Relaxed structures from a DFT study of these cases:
- tetrakis(dimethylamido)hafnium adsorbed on a full inhibitor layer of aniline (bound by aniline → C6H6N* + ½ H2; 3.9 per nm²) on bare Cu(100)
- the reaction Hf(NMe2)4 → C8H23HfN4* + H* (by C-H scission; Hf(NMe2)4 = tetrakis(dimethylamido)hafnium) at a full inhibitor layer of aniline (bound by aniline → C6H6N* + ½ H2; 3.9 per nm²) on bare Cu(100)
- the reaction [C6H6N]* + Hf(NMe2)4 → NMe2* + [C6H6N]Hf(NMe2)3 (Hf(NMe2)4 = tetrakis(dimethylamido)hafnium) at a full inhibitor layer of aniline (bound by aniline → C6H6N* + ½ H2; 3.9 per nm²) on bare Cu(100)
- the reaction Hf(NMe2)4 → Hf(NMe2)3* + NMe2* (Hf(NMe2)4 = tetrakis(dimethylamido)hafnium) at a full inhibitor layer of aniline (bound by aniline → C6H6N* + ½ H2; 3.9 per nm²) on bare Cu(100)
- tetrakis(dimethylamido)hafnium adsorbed on a full inhibitor layer of aniline (bound by aniline → C6H6N* + ½ H2; 3.9 per nm²), less one molecule per cell, on bare Cu(100)
- the reaction Hf(NMe2)4 → C8H23HfN4* + H* (by C-H scission; Hf(NMe2)4 = tetrakis(dimethylamido)hafnium) at a full inhibitor layer of aniline (bound by aniline → C6H6N* + ½ H2; 3.9 per nm²), less one molecule per cell, on bare Cu(100)
- the reaction [C6H5N]H* + Hf(NMe2)4 → [C6H5N]Hf(NMe2)3* + HNMe2 (Hf(NMe2)4 = tetrakis(dimethylamido)hafnium) at a full inhibitor layer of aniline (bound by aniline → C6H6N* + ½ H2; 3.9 per nm²), less one molecule per cell, on bare Cu(100)
- the reaction Hf(NMe2)4 → Hf(NMe2)3* + NMe2* (Hf(NMe2)4 = tetrakis(dimethylamido)hafnium) at a full inhibitor layer of aniline (bound by aniline → C6H6N* + ½ H2; 3.9 per nm²), less one molecule per cell, on bare Cu(100)

They can include metastable forms and reference structures, such as a clean host or a free molecule. Learned potentials proposed many of the starting structures, and made any amorphous part.

A slab (C32Cu64H48HfN8), relaxed in r2SCAN+rVV10 with the first 32 atoms held:
153
Lattice="10.07 0 0 0 10.07 0 0 0 30" pbc="T T F"
Cu 1.259 1.259 6
Cu 3.776 1.259 6
Cu 6.294 1.259 6
Cu 8.811 1.259 6
Cu 1.259 3.776 6
Cu 3.776 3.776 6
Cu 6.294 3.776 6
Cu 8.811 3.776 6
Cu 1.259 6.294 6
Cu 3.776 6.294 6
Cu 6.294 6.294 6
Cu 8.811 6.294 6
Cu 1.259 8.811 6
Cu 3.776 8.811 6
Cu 6.294 8.811 6
Cu 8.811 8.811 6
Cu 0 0 7.78
Cu 2.518 0 7.78
Cu 5.035 0 7.78
Cu 7.552 0 7.78
Cu 0 2.518 7.78
Cu 2.518 2.518 7.78
Cu 5.035 2.518 7.78
Cu 7.552 2.518 7.78
Cu 0 5.035 7.78
Cu 2.518 5.035 7.78
Cu 5.035 5.035 7.78
Cu 7.552 5.035 7.78
Cu 0 7.552 7.78
Cu 2.518 7.552 7.78
Cu 5.035 7.552 7.78
Cu 7.552 7.552 7.78
Cu 1.253 1.237 9.518
Cu 8.791 1.235 9.543
Cu 1.265 3.801 9.531
Cu 3.821 1.282 9.562
Cu 6.302 1.269 9.608
Cu 3.766 3.797 9.587
Cu 6.263 3.771 9.551
Cu 8.826 3.799 9.552
Cu 1.261 6.318 9.608
Cu 3.759 6.269 9.615
Cu 6.247 6.313 9.615
Cu 8.836 6.3 9.576
Cu 1.258 8.765 9.603
Cu 3.792 8.798 9.557
Cu 6.32 8.799 9.64
Cu 8.798 8.807 9.571
Cu 0.005 2.493 11.213
Cu 2.493 2.463 11.209
Cu 7.547 5.014 11.234
Cu 0.019 0.033 11.265
Cu 2.507 0.033 11.25
Cu 5.051 0.035 11.275
Cu 7.603 2.544 11.26
Cu 7.554 0.061 11.446
Cu 2.451 4.978 11.38
Cu 5.039 5.023 11.392
Cu 10.023 4.963 11.393
Cu 7.536 7.499 11.377
Cu 0.018 7.593 11.41
Cu 2.532 7.614 11.404
Cu 5.086 2.5 11.467
Cu 5.069 7.596 11.463
N 1.196 5.205 12.944
H 3.807 0.049 13.046
N 4.747 3.809 12.96
N 3.773 7.423 12.966
N 8.872 7.501 12.951
H 9.769 10.008 13.123
H 1.066 2.526 13.188
H 3.757 3.719 13.184
H 1.224 6.192 13.191
H 7.399 4.08 13.26
H 3.785 6.452 13.27
H 8.713 6.612 13.421
C 8.702 9.879 13.392
C 8.276 8.542 13.638
H 8.448 1.892 13.891
C 8.06 0.889 14.037
C 3.646 9.633 14.017
C 1.035 3.07 14.138
C 1.108 4.469 14.129
C 3.646 8.235 14.098
C 5.438 4.034 14.155
C 6.829 4.201 14.187
C 7.234 8.341 14.565
H 6.9 7.327 14.77
C 7.013 0.664 14.909
H 3.536 1.438 15.034
C 3.503 0.36 15.141
C 6.635 9.416 15.194
H 0.871 1.277 15.287
C 0.931 2.358 15.324
H 6.519 1.498 15.395
H 3.664 3.979 15.38
C 4.741 4.123 15.372
C 7.495 4.482 15.37
H 8.575 4.592 15.364
C 1.085 5.125 15.374
H 1.131 6.21 15.397
C 3.508 7.666 15.375
H 3.538 6.586 15.475
H 5.839 9.233 15.905
H 9.478 9.364 15.913
C 3.333 9.853 16.395
C 0.925 3.018 16.548
H 9.092 7.033 16.53
C 3.339 8.463 16.497
C 1.006 4.408 16.559
C 5.41 4.412 16.554
C 6.787 4.608 16.563
C 9.71 9.61 16.959
H 9.349 0.556 17.136
H 0.736 9.607 17.057
H 3.207 0.405 17.273
H 0.856 2.459 17.473
H 4.843 4.481 17.476
H 7.306 4.838 17.486
H 0.997 4.943 17.502
C 9.44 7.312 17.538
H 3.214 7.99 17.465
H 0.463 7.168 17.551
H 5.602 1.68 17.797
H 8.04 2.498 17.945
N 9.09 8.671 17.869
H 5.799 8.386 18.162
H 8.998 6.608 18.25
H 5.636 6.665 18.489
C 5.739 1.338 18.835
H 5.079 0.482 18.994
C 7.999 2.121 18.979
C 5.657 7.654 18.971
N 7.11 0.984 19.114
H 9.02 1.85 19.275
H 4.659 7.842 19.399
H 5.391 2.153 19.49
Hf 8 9.25 19.479
H 7.686 2.959 19.623
N 6.707 7.763 19.962
H 0.992 8.638 20.021
H 6.637 5.753 20.602
C 6.59 6.777 21.006
C 0.722 9.142 20.952
N 9.387 9.48 20.95
H 1.357 10.038 21.049
H 5.636 6.864 21.547
H 7.4 6.891 21.728
H 0.982 8.475 21.788
H 7.937 0.383 22.124
C 8.998 0.115 22.156
H 9.569 1.047 22.288
H 9.157 9.574 23.056

A slab (C32Cu64H48HfN8), relaxed in r2SCAN+rVV10 with the first 32 atoms held:
153
Lattice="10.07 0 0 0 10.07 0 0 0 30" pbc="T T F"
Cu 1.259 1.259 6
Cu 3.776 1.259 6
Cu 6.294 1.259 6
Cu 8.811 1.259 6
Cu 1.259 3.776 6
Cu 3.776 3.776 6
Cu 6.294 3.776 6
Cu 8.811 3.776 6
Cu 1.259 6.294 6
Cu 3.776 6.294 6
Cu 6.294 6.294 6
Cu 8.811 6.294 6
Cu 1.259 8.811 6
Cu 3.776 8.811 6
Cu 6.294 8.811 6
Cu 8.811 8.811 6
Cu 0 0 7.78
Cu 2.518 0 7.78
Cu 5.035 0 7.78
Cu 7.552 0 7.78
Cu 0 2.518 7.78
Cu 2.518 2.518 7.78
Cu 5.035 2.518 7.78
Cu 7.552 2.518 7.78
Cu 0 5.035 7.78
Cu 2.518 5.035 7.78
Cu 5.035 5.035 7.78
Cu 7.552 5.035 7.78
Cu 0 7.552 7.78
Cu 2.518 7.552 7.78
Cu 5.035 7.552 7.78
Cu 7.552 7.552 7.78
Cu 1.252 1.234 9.519
Cu 8.789 1.232 9.542
Cu 1.265 3.798 9.531
Cu 6.263 3.772 9.549
Cu 8.826 3.797 9.549
Cu 3.817 1.279 9.562
Cu 6.298 1.269 9.607
Cu 3.766 3.795 9.586
Cu 1.261 6.316 9.606
Cu 3.763 6.269 9.611
Cu 6.251 6.317 9.611
Cu 8.839 6.301 9.575
Cu 1.259 8.763 9.603
Cu 3.793 8.799 9.558
Cu 6.319 8.802 9.64
Cu 8.798 8.807 9.573
Cu 0.003 2.488 11.209
Cu 2.488 2.46 11.214
Cu 7.551 5.015 11.23
Cu 0.018 0.03 11.266
Cu 2.506 0.028 11.253
Cu 5.046 0.039 11.279
Cu 7.596 2.544 11.253
Cu 7.55 0.06 11.441
Cu 2.457 4.971 11.375
Cu 5.05 5.031 11.384
Cu 10.026 4.958 11.39
Cu 7.539 7.497 11.38
Cu 0.021 7.593 11.411
Cu 2.536 7.608 11.401
Cu 5.068 2.508 11.458
Cu 5.072 7.603 11.456
N 1.199 5.198 12.936
N 4.749 3.833 12.953
N 3.781 7.396 12.958
N 8.879 7.495 12.956
H 3.719 0.013 13.052
H 9.77 10.004 13.124
H 1.006 2.523 13.225
H 3.762 3.749 13.19
H 7.402 4.112 13.209
H 1.24 6.187 13.173
H 3.815 6.421 13.25
H 8.726 6.608 13.429
C 8.704 9.872 13.39
C 8.276 8.538 13.637
H 8.418 1.89 13.851
C 8.036 0.886 14
C 3.587 9.59 14.025
C 5.464 3.999 14.145
C 1.114 4.48 14.132
C 3.651 8.193 14.101
C 1.005 3.083 14.166
C 6.855 4.162 14.157
C 7.225 8.34 14.553
H 6.898 7.325 14.765
C 6.97 0.663 14.852
H 3.39 1.382 15.051
C 3.414 0.303 15.153
C 6.603 9.417 15.157
H 6.457 1.5 15.311
C 7.555 4.332 15.342
H 8.635 4.432 15.319
H 0.806 1.318 15.354
C 0.897 2.397 15.368
H 3.714 3.894 15.402
C 4.794 4.02 15.381
C 1.128 5.158 15.364
H 1.208 6.24 15.365
C 3.579 7.612 15.378
H 3.677 6.535 15.472
H 5.809 9.236 15.87
H 9.277 9.856 16.144
H 9.116 7.327 16.196
C 3.29 9.782 16.406
C 3.387 8.396 16.508
C 0.925 3.079 16.58
C 5.495 4.2 16.565
C 6.878 4.357 16.558
C 1.045 4.467 16.564
C 9.529 9.785 17.211
H 3.138 0.323 17.286
H 0.386 7.308 17.349
C 9.361 7.402 17.267
H 0.557 9.741 17.293
H 0.853 2.54 17.516
H 4.95 4.21 17.503
H 7.427 4.48 17.484
H 1.067 5.021 17.495
H 3.324 7.918 17.48
H 5.316 1.375 17.636
H 9.205 0.653 17.68
H 7.067 1.48 17.792
H 8.907 6.547 17.773
N 8.903 8.642 17.84
C 6.14 1.387 18.366
H 5.867 7.163 18.49
H 6.028 2.307 18.963
N 6.152 0.208 19.199
H 6.279 5.595 19.192
H 4.043 10.06 19.332
C 6.014 6.633 19.443
Hf 7.735 9.004 19.463
C 4.933 0.089 19.973
H 5.039 6.607 19.956
H 0.693 9.112 19.986
N 7.039 7.269 20.246
H 4.769 0.971 20.612
H 4.969 9.28 20.623
H 0.836 0.663 20.69
C 0.36 9.747 20.81
N 8.986 9.846 20.828
H 7.624 5.537 21.303
C 7.284 6.568 21.483
H 0.75 9.317 21.745
H 8.931 1.654 21.811
C 8.523 0.635 21.898
H 7.432 0.716 21.886
H 6.377 6.501 22.104
H 8.053 7.082 22.063
H 8.82 0.252 22.885

A slab (C24Cu64H24N4), relaxed in r2SCAN+rVV10 with the first 32 atoms held:
116
Lattice="10.07 0 0 0 10.07 0 0 0 25" pbc="T T F"
Cu 1.259 1.259 6
Cu 3.776 1.259 6
Cu 6.294 1.259 6
Cu 8.811 1.259 6
Cu 1.259 3.776 6
Cu 3.776 3.776 6
Cu 6.294 3.776 6
Cu 8.811 3.776 6
Cu 1.259 6.294 6
Cu 3.776 6.294 6
Cu 6.294 6.294 6
Cu 8.811 6.294 6
Cu 1.259 8.811 6
Cu 3.776 8.811 6
Cu 6.294 8.811 6
Cu 8.811 8.811 6
Cu 0 0 7.78
Cu 2.518 0 7.78
Cu 5.035 0 7.78
Cu 7.552 0 7.78
Cu 0 2.518 7.78
Cu 2.518 2.518 7.78
Cu 5.035 2.518 7.78
Cu 7.552 2.518 7.78
Cu 0 5.035 7.78
Cu 2.518 5.035 7.78
Cu 5.035 5.035 7.78
Cu 7.552 5.035 7.78
Cu 0 7.552 7.78
Cu 2.518 7.552 7.78
Cu 5.035 7.552 7.78
Cu 7.552 7.552 7.78
Cu 1.248 1.262 9.525
Cu 3.782 1.261 9.543
Cu 6.297 3.759 9.54
Cu 6.299 1.255 9.568
Cu 8.775 1.253 9.568
Cu 1.242 3.785 9.551
Cu 3.742 3.799 9.567
Cu 8.802 3.778 9.603
Cu 1.272 6.301 9.616
Cu 3.761 6.295 9.586
Cu 8.845 6.293 9.588
Cu 6.306 6.355 9.589
Cu 1.275 8.754 9.586
Cu 3.797 8.782 9.553
Cu 8.793 8.823 9.596
Cu 6.334 8.811 9.657
Cu 2.51 0.036 11.235
Cu 7.514 5.047 11.24
Cu 0.055 0.008 11.259
Cu 5 0.003 11.261
Cu 2.505 2.474 11.288
Cu 4.966 2.537 11.269
Cu 10.044 2.45 11.254
Cu 5.062 4.994 11.253
Cu 7.487 2.61 11.421
Cu 10.055 4.904 11.431
Cu 2.543 4.982 11.363
Cu 5.1 7.518 11.429
Cu 0.035 7.593 11.364
Cu 2.557 7.656 11.447
Cu 7.613 0.067 11.464
Cu 7.571 7.647 11.497
N 7.204 1.377 12.911
N 1.3 5.141 12.906
N 8.964 7.197 12.911
H 8.669 6.218 12.958
N 3.809 7.341 12.954
H 6.233 1.133 13.109
H 1.232 2.459 13.127
H 1.243 6.116 13.194
H 3.768 6.356 13.21
H 3.707 10.014 13.274
H 0.841 8.905 13.618
H 8.416 3.586 13.78
C 1.64 2.981 14
C 1.648 4.38 14.026
C 4.19 8.07 14.086
C 4.131 9.471 14.126
C 7.849 1.554 14.168
C 9.362 7.536 14.219
C 8.419 2.782 14.513
C 0.359 8.41 14.461
H 7.411 9.634 14.844
C 7.838 0.524 15.112
H 1.954 1.159 15.057
C 2.013 2.239 15.106
H 7.925 6.229 15.143
H 4.498 1.188 15.244
C 2.026 5.011 15.221
H 4.72 6.32 15.218
C 4.659 7.404 15.23
C 4.539 0.104 15.251
H 2.009 6.096 15.276
C 8.765 6.897 15.317
C 0.841 8.599 15.75
C 8.955 2.982 15.778
H 1.698 9.243 15.91
H 9.409 3.936 16.02
C 2.413 2.872 16.278
C 2.406 4.263 16.326
C 8.354 0.736 16.382
C 5.032 8.111 16.363
C 4.979 9.501 16.384
C 9.247 7.096 16.601
C 8.913 1.964 16.722
C 0.261 7.938 16.826
H 2.7 2.289 17.145
H 8.327 9.998 17.104
H 2.693 4.779 17.236
H 5.384 7.567 17.232
H 5.296 10.054 17.259
H 8.777 6.578 17.431
H 9.327 2.122 17.71
H 0.649 8.081 17.827

A slab (C32Cu64H48HfN8), relaxed in r2SCAN+rVV10 with the first 32 atoms held:
153
Lattice="10.07 0 0 0 10.07 0 0 0 30" pbc="T T F"
Cu 1.259 1.259 6
Cu 3.776 1.259 6
Cu 6.294 1.259 6
Cu 8.811 1.259 6
Cu 1.259 3.776 6
Cu 3.776 3.776 6
Cu 6.294 3.776 6
Cu 8.811 3.776 6
Cu 1.259 6.294 6
Cu 3.776 6.294 6
Cu 6.294 6.294 6
Cu 8.811 6.294 6
Cu 1.259 8.811 6
Cu 3.776 8.811 6
Cu 6.294 8.811 6
Cu 8.811 8.811 6
Cu 0 0 7.78
Cu 2.518 0 7.78
Cu 5.035 0 7.78
Cu 7.552 0 7.78
Cu 0 2.518 7.78
Cu 2.518 2.518 7.78
Cu 5.035 2.518 7.78
Cu 7.552 2.518 7.78
Cu 0 5.035 7.78
Cu 2.518 5.035 7.78
Cu 5.035 5.035 7.78
Cu 7.552 5.035 7.78
Cu 0 7.552 7.78
Cu 2.518 7.552 7.78
Cu 5.035 7.552 7.78
Cu 7.552 7.552 7.78
Cu 1.236 1.259 9.514
Cu 3.781 1.271 9.51
Cu 1.252 3.798 9.55
Cu 3.779 8.78 9.528
Cu 6.317 1.266 9.551
Cu 8.788 1.251 9.566
Cu 3.755 3.827 9.577
Cu 6.286 3.776 9.558
Cu 8.809 3.762 9.613
Cu 1.279 6.298 9.632
Cu 3.775 6.274 9.624
Cu 6.281 6.334 9.62
Cu 8.84 6.285 9.59
Cu 1.259 8.757 9.583
Cu 6.336 8.798 9.626
Cu 8.8 8.826 9.585
Cu 5.002 0.02 11.188
Cu 2.512 0.055 11.218
Cu 2.49 2.476 11.231
Cu 4.971 2.502 11.232
Cu 7.556 5.019 11.247
Cu 0.061 0.018 11.266
Cu 0.008 2.461 11.278
Cu 7.622 0.027 11.425
Cu 7.521 2.555 11.418
Cu 0.008 4.917 11.443
Cu 2.516 4.949 11.424
Cu 5.07 4.986 11.404
Cu 0.01 7.583 11.372
Cu 5.063 7.629 11.416
Cu 2.528 7.661 11.413
Cu 7.559 7.619 11.454
N 7.152 1.307 12.912
H 6.188 0.975 12.998
N 8.929 7.301 12.957
N 3.758 7.495 12.952
N 1.37 5.244 13.061
H 1.271 6.257 13.135
H 8.646 6.334 13.111
H 3.702 0.132 13.157
H 3.876 6.505 13.207
N 5.085 4.872 13.295
H 3.99 3.087 13.425
H 0.61 9.256 13.46
H 6.277 6.563 13.663
H 1.703 2.662 13.787
H 8.596 3.327 13.812
H 7.109 5.013 13.943
C 4.757 3.645 13.977
C 6.136 5.538 14.021
H 5.627 2.985 14.12
C 3.858 8.264 14.103
C 3.839 9.669 14.103
C 7.641 1.455 14.221
C 9.226 7.852 14.209
C 1.467 4.751 14.317
C 0.129 8.853 14.353
C 8.359 2.597 14.583
C 1.631 3.369 14.613
H 4.35 3.862 14.981
H 6.774 9.697 14.951
H 5.898 5.582 15.096
C 7.321 0.524 15.221
H 4.017 1.412 15.211
H 1.293 6.704 15.242
C 4 0.33 15.27
H 7.895 6.565 15.31
C 1.376 5.64 15.428
H 4.001 6.549 15.391
C 8.654 7.333 15.386
C 4.003 7.634 15.355
C 0.566 9.251 15.605
H 1.377 9.964 15.67
C 8.699 2.83 15.907
C 1.647 2.917 15.906
H 1.721 1.853 16.091
H 9.191 3.759 16.163
C 7.695 0.746 16.536
H 5.852 2.91 16.474
C 4.147 8.367 16.52
C 4.157 9.758 16.496
C 9.084 7.75 16.637
C 1.301 5.175 16.717
C 0.024 8.698 16.761
C 8.386 1.901 16.892
H 6.963 5.019 16.897
C 1.477 3.792 17.011
H 7.435 0.009 17.288
H 4.315 0.251 17.408
H 4.389 2.508 17.352
C 5.348 3.043 17.436
H 1.055 5.899 17.493
H 8.631 7.314 17.523
H 4.257 7.841 17.463
N 5.121 4.452 17.732
H 0.374 9.019 17.736
C 6.352 5.21 17.787
H 6.149 6.283 17.823
H 8.653 2.086 17.928
H 1.064 3.375 17.932
H 5.946 2.544 18.208
Hf 3.251 4.618 18.405
H 2.729 1.632 18.478
H 6.96 4.932 18.662
N 2.988 6.276 19.508
C 2.818 1.808 19.553
H 4.952 7.012 19.631
H 1.243 7.479 19.608
H 0.96 5.734 19.739
H 3.697 8.261 19.668
H 3.663 1.207 19.921
N 2.974 3.219 19.858
H 1.903 1.41 20.018
C 1.652 6.541 20.01
C 3.949 7.242 19.994
H 1.646 6.608 21.107
H 3.982 7.245 21.093
C 2.989 3.434 21.29
H 3.098 4.494 21.52
H 3.821 2.897 21.77
H 2.061 3.073 21.758

A slab (C32Cu64H48HfN8), relaxed in r2SCAN+rVV10 with the first 32 atoms held:
153
Lattice="10.07 0 0 0 10.07 0 0 0 30" pbc="T T F"
Cu 1.259 1.259 6
Cu 3.776 1.259 6
Cu 6.294 1.259 6
Cu 8.811 1.259 6
Cu 1.259 3.776 6
Cu 3.776 3.776 6
Cu 6.294 3.776 6
Cu 8.811 3.776 6
Cu 1.259 6.294 6
Cu 3.776 6.294 6
Cu 6.294 6.294 6
Cu 8.811 6.294 6
Cu 1.259 8.811 6
Cu 3.776 8.811 6
Cu 6.294 8.811 6
Cu 8.811 8.811 6
Cu 0 0 7.78
Cu 2.518 0 7.78
Cu 5.035 0 7.78
Cu 7.552 0 7.78
Cu 0 2.518 7.78
Cu 2.518 2.518 7.78
Cu 5.035 2.518 7.78
Cu 7.552 2.518 7.78
Cu 0 5.035 7.78
Cu 2.518 5.035 7.78
Cu 5.035 5.035 7.78
Cu 7.552 5.035 7.78
Cu 0 7.552 7.78
Cu 2.518 7.552 7.78
Cu 5.035 7.552 7.78
Cu 7.552 7.552 7.78
Cu 1.244 1.268 9.52
Cu 3.772 1.28 9.498
Cu 6.328 1.261 9.535
Cu 3.796 8.793 9.523
Cu 8.811 1.24 9.556
Cu 1.246 3.806 9.56
Cu 6.277 3.777 9.563
Cu 8.741 3.755 9.618
Cu 3.728 3.859 9.597
Cu 1.291 6.295 9.633
Cu 3.763 6.301 9.618
Cu 6.299 6.318 9.635
Cu 8.783 6.26 9.599
Cu 1.281 8.758 9.583
Cu 6.367 8.779 9.627
Cu 8.835 8.799 9.579
Cu 5.04 0.038 11.161
Cu 2.534 0.072 11.213
Cu 4.953 2.506 11.189
Cu 0.085 0.022 11.258
Cu 0.017 2.507 11.276
Cu 2.486 2.491 11.257
Cu 9.999 4.975 11.291
Cu 7.534 2.428 11.393
Cu 4.957 5.082 11.357
Cu 0.08 7.527 11.38
Cu 2.567 7.684 11.417
Cu 5.096 7.653 11.418
Cu 7.671 10.023 11.4
Cu 7.466 4.896 11.469
Cu 7.652 7.573 11.461
Cu 2.421 4.93 11.553
N 7.33 1.182 12.943
H 4.043 0.26 12.993
N 6.093 4.889 12.952
N 9.083 7.291 13.012
N 3.827 7.645 12.988
H 6.4 0.793 13.098
H 5.438 2.864 13.089
H 8.81 6.338 13.241
H 0.632 9.395 13.238
H 3.759 6.682 13.308
N 1.975 5.35 13.428
H 1.654 6.317 13.455
H 6.591 6.891 13.475
H 9.034 3.136 13.579
C 5.599 3.752 13.719
C 6.29 5.943 13.93
C 4.057 9.867 13.987
H 2.513 2.825 14.107
C 3.917 8.474 14.098
C 7.852 1.452 14.21
H 4.636 3.998 14.19
C 9.404 7.965 14.197
C 0.213 9.058 14.19
C 8.699 2.545 14.431
H 6.305 3.449 14.505
H 5.379 6.133 14.509
H 7.062 5.632 14.646
C 1.924 4.838 14.653
H 4.329 1.679 14.949
C 2.233 3.47 14.937
C 4.186 0.615 15.095
H 6.802 9.908 15.166
H 1.347 0.409 15.285
C 7.416 0.717 15.325
C 3.879 7.956 15.409
C 0.641 9.661 15.357
H 8.275 6.688 15.523
C 8.94 7.54 15.457
H 1.288 6.693 15.584
H 3.743 6.889 15.553
C 9.01 2.946 15.721
C 1.518 5.65 15.768
H 9.602 3.84 15.86
H 5.596 4.881 16.13
C 2.092 2.962 16.199
C 4.146 0.084 16.381
H 2.276 1.909 16.372
C 3.982 8.781 16.52
C 7.746 1.112 16.61
C 9.369 8.148 16.629
C 0.201 9.206 16.596
C 8.534 2.241 16.822
H 4.953 3.447 16.916
C 1.34 5.129 17.017
C 5.59 4.338 17.075
H 4.252 0.73 17.245
C 1.669 3.765 17.3
H 6.6 3.961 17.274
H 7.388 0.524 17.449
H 6.005 6.95 17.516
H 3.935 8.337 17.509
H 0.542 9.679 17.51
H 8.994 7.78 17.579
H 8.775 2.564 17.83
H 0.913 5.76 17.792
H 1.136 3.263 18.113
N 5.078 5.168 18.159
C 5.904 6.323 18.411
H 6.916 6.02 18.716
Hf 3.439 4.24 18.784
H 2.726 6.957 18.999
H 5.34 0.858 19.146
H 6.065 2.471 19.179
H 5.476 6.931 19.211
H 2.881 0.644 19.433
N 3.992 2.447 19.506
C 5.302 1.84 19.637
H 1.96 2.065 19.942
C 2.941 1.58 20.008
C 2.387 6.697 20.009
H 1.328 6.983 20.074
N 2.582 5.281 20.278
H 5.564 1.691 20.693
H 2.949 7.323 20.717
H 3.103 1.317 21.063
C 2.164 4.916 21.612
H 2.342 3.854 21.792
H 1.094 5.116 21.767
H 2.716 5.484 22.375

A slab (C24Cu64H24N4), relaxed in r2SCAN+rVV10 with the first 32 atoms held:
116
Lattice="10.07 0 0 0 10.07 0 0 0 25" pbc="T T F"
Cu 1.259 1.259 6
Cu 3.776 1.259 6
Cu 6.294 1.259 6
Cu 8.811 1.259 6
Cu 1.259 3.776 6
Cu 3.776 3.776 6
Cu 6.294 3.776 6
Cu 8.811 3.776 6
Cu 1.259 6.294 6
Cu 3.776 6.294 6
Cu 6.294 6.294 6
Cu 8.811 6.294 6
Cu 1.259 8.811 6
Cu 3.776 8.811 6
Cu 6.294 8.811 6
Cu 8.811 8.811 6
Cu 0 0 7.78
Cu 2.518 0 7.78
Cu 5.035 0 7.78
Cu 7.552 0 7.78
Cu 0 2.518 7.78
Cu 2.518 2.518 7.78
Cu 5.035 2.518 7.78
Cu 7.552 2.518 7.78
Cu 0 5.035 7.78
Cu 2.518 5.035 7.78
Cu 5.035 5.035 7.78
Cu 7.552 5.035 7.78
Cu 0 7.552 7.78
Cu 2.518 7.552 7.78
Cu 5.035 7.552 7.78
Cu 7.552 7.552 7.78
Cu 1.25 1.264 9.527
Cu 3.78 1.259 9.546
Cu 6.297 3.76 9.539
Cu 6.297 1.253 9.569
Cu 8.773 1.254 9.567
Cu 1.243 3.784 9.552
Cu 3.743 3.797 9.566
Cu 8.802 3.78 9.6
Cu 1.271 6.302 9.612
Cu 3.763 6.293 9.582
Cu 8.845 6.295 9.588
Cu 6.309 6.355 9.588
Cu 1.275 8.754 9.586
Cu 3.798 8.781 9.554
Cu 8.79 8.825 9.595
Cu 6.333 8.812 9.659
Cu 2.507 0.032 11.235
Cu 7.514 5.05 11.241
Cu 0.053 0.01 11.256
Cu 4.999 0.002 11.267
Cu 2.508 2.475 11.299
Cu 4.97 2.535 11.265
Cu 10.041 2.453 11.252
Cu 5.062 4.991 11.253
Cu 7.485 2.613 11.417
Cu 10.053 4.912 11.428
Cu 2.54 4.988 11.356
Cu 5.101 7.511 11.424
Cu 0.038 7.595 11.364
Cu 2.56 7.649 11.444
Cu 7.612 0.074 11.466
Cu 7.57 7.654 11.502
N 7.206 1.385 12.912
N 1.299 5.142 12.902
N 8.968 7.202 12.914
H 8.661 6.227 12.957
N 3.814 7.333 12.953
H 6.235 1.144 13.118
H 1.202 2.46 13.077
H 1.243 6.112 13.206
H 3.772 6.351 13.221
H 3.731 10.006 13.235
H 0.859 8.897 13.619
H 8.359 3.625 13.768
C 1.64 2.961 13.952
C 1.661 4.36 14.003
C 4.207 8.073 14.074
C 4.159 9.474 14.092
C 7.859 1.578 14.163
C 9.384 7.524 14.221
C 8.4 2.821 14.501
C 0.388 8.393 14.462
H 7.489 9.647 14.842
H 1.961 1.115 14.964
C 2.026 2.193 15.036
C 7.896 0.547 15.105
H 7.951 6.216 15.147
C 4.585 0.123 15.201
H 4.551 1.207 15.177
C 2.067 4.965 15.203
H 4.724 6.336 15.232
C 4.676 7.421 15.226
H 2.062 6.049 15.279
C 8.797 6.875 15.319
C 0.885 8.564 15.747
C 8.952 3.036 15.756
H 1.746 9.205 15.906
H 9.386 4.001 15.992
C 2.448 2.801 16.213
C 2.454 4.191 16.288
C 5.067 8.143 16.343
C 5.03 9.535 16.341
C 8.431 0.77 16.365
C 9.297 7.053 16.599
C 8.961 2.013 16.697
C 0.318 7.889 16.822
H 2.743 2.197 17.063
H 8.445 10.03 17.085
H 5.366 0.029 17.201
H 2.76 4.686 17.203
H 5.42 7.612 17.22
H 8.839 6.522 17.427
H 9.392 2.181 17.677
H 0.722 8.014 17.819
